Computed values

## the gas-phase dissociative electron attachment e⁻ + AlBr3(NHMe2) → AlBr3⁻ + HNMe2
r2SCAN-D4//ωB97X-D3(BJ) results
remark: not checked against measurements
0 K thermochemical threshold energy: 0.14 eV

## α-cristobalite SiO2(101) surface with 4.9 single silanol groups per nm², O atom (in Cl3H2HfO3Zr; bonded to Zr and Hf) of the adsorbed product of the step Hf-O-H* + ZrCl4 → Hf-O-ZrCl3* + HCl (earlier: HfCl4 binds at O-H and loses Cl as HCl, then H2O replaces the grafted group's Cl with OH, releasing HCl (three times)), adsorbed at an areal density of 0.61/nm²
r2SCAN ΔSCF on r2SCAN+rVV10 geometries results
remark: its lab check passed, but had no case like this; the product may have lower forms
O 1s binding energy (referenced to the vacuum level of the adsorbate-free surface, calibrated to one measured line): 536.43 eV
O 1s binding energy shift relative to the substrate peak: -1.54 eV
initial-state contribution to the O 1s core-level shift relative to the substrate peak: -0.34 eV
relaxation contribution to the O 1s chemical shift with respect to the substrate peak: -1.20 eV

## non-crystalline Si3N4 with 4.3 surface NH2 and 4.3 surface NH per square nanometer, MoO2Cl2 adsorbed on a full inhibitor layer of butylamine (bound by BuNH2 → C4H11N*; 1.7 per nm²), 10 Pa gas pressure, 1.16 nm² cell
transition-state theory on HSE06-D3(BJ)//r2SCAN+rVV10 results
remark: not checked against measurements; one patch of a glass that a learned potential made; the slab has a lower form; with estimated vibrations
log₁₀ of the equilibrium fractional surface coverage of the undissociated molecule at 400 °C, reactions excluded: 0.0

## amorphous In-Ga-O with In:Ga = 1:2, O atom (bonded to 2 In and 2 Ga; 2.61 Å from the defect) at an O vacancy (charge 0; the missing O was bonded to 1 In and 3 Ga; nearest metals In at 1.8 Å, Ga at 1.9 Å, Ga at 2.3 Å, Ga at 2.3 Å and Ga at 3.2 Å)
r2SCAN results
remark: such values missed their lab check; a learned potential made the glass
¹⁷O QCC (C_Q): 2.35 MHz
asymmetry ηQ of the quadrupole coupling tensor: 0.38

## SiCl3F on Ni-terminated delta-Ni2Si(100) (axes b < a < c)
detailed balance with unit sticking on rev-vdW-DF2 results
remark: this method missed its lab check on binding energies
log10 k_des (s⁻¹) at 200 °C: 8.0
log10 k_des (s⁻¹) at 300 °C: 9.4
log10 k_des (s⁻¹) at 400 °C: 10.4

## Si3Ge (P-4m2 phase) in which phosphorus substitutes for 1.56% of the germanium (1.9×10²⁰ P atoms per cubic centimeter), atomically ordered alloy, neutral dopants on a regular lattice, r2SCAN cell of the dopant-free crystal, SOC off
r2SCAN results
remark: not checked against measurements
Fermi energy measured from the bottom of the conduction band for rigid filling of the undoped host bands with as many electrons: 0.226 eV
electronic density of states at EF from the undoped band structure, rigidly filled with the same number of conduction electrons: 2.1e+21 per eV per cm³

## cation–anion codoped Pca2₁ HfO2 (Al on 12.5% of cation sites, F on 6.25% of anion sites), fully relaxed Hf28Al4O60F4 supercell, one special quasi-random structure
PBEsol results
remark: not checked against measurements; a more distorted form of the stress-free polar phase is lower
direction-averaged optical permittivity: 4.81

## F-covered Mo(110) (0.9 F atoms per nm² on the terrace), etch step *MoOF + *F → MoOF2(g) (the Mo is an adatom, and takes F from the terrace), surface area of 1.12 nm² per cell
r2SCAN+rVV10 results
remark: not checked against measurements; the open-shell product is less sure
reaction energy with the separated products as the final state: 5.12 eV
ΔE_des of the gaseous product: 4.59 eV